Simulation summary

Formula	System	Theory	Remark	qB(reacting Cu, TS) from Bader charge analysis [e]	qB(reacting C, TS) from Bader charge analysis [e]	qB(reacting H, TS) from Bader charge analysis [e]
bare Cu(111) surface	reaction HfCp(NMe2)3 → C11H22HfN3* + H* (by C-H scission; HfCp(NMe2)3 = (cyclopentadienyl)tris(dimethylamido)hafnium) at a full inhibitor layer of 1,2,4-triazole (bound by triazole → C2H2N3* + ½ H2; 5.4 per nm²), 1.48 nm² surface unit cell	r2SCAN+rVV10	an unconfirmed saddle; the inhibitors move aside, over an unknown barrier	0.06	0.58	-0.17